Calculated properties

| Crystal | Space group | Case | Method | Remark | Substitutional energy [eV] |
|---|---|---|---|---|---|
| Zr$_{7}$Te | Fm$\bar{3}$m | Br$_{Te}$, substitution level 1/4 | r2SCAN-L | doubtful: it includes the strain energy of another functional's geometry | 1.93 |